DFT results

[HSE06] Sc3O in P6322, no. 182, neutral point defect N(i), O-rich environment, 24 atoms per supercell (remark: doubtful: it includes the strain energy of another functional's geometry): formation energy E_f = -3.30 eV